Simulation summary

| Formula | Theory | Remark | Activation barrier from the adsorbed reactant [eV] | Energy of the transition state relative to the gas-phase reactant [eV] |
|---|---|---|---|---|
| the reaction CH3CH(CH3)CH2CH(CH3)CH3* → CH3CH(CH3)CH2C(CH3)CH3* + H* on Ru(10-15) | rev-vdW-DF2 | this method missed its lab check | 0.58 | -0.50 |
| reaction Si(CH3)3(N(CH3)2)* → Si(CH3)2(N(CH3)2)* + CH3* on Mo(110) | r²SCAN+rVV10//rev-vdW-DF2 | the same calculation in rev-vdW-DF2 missed its lab check | 0.48 | -0.84 |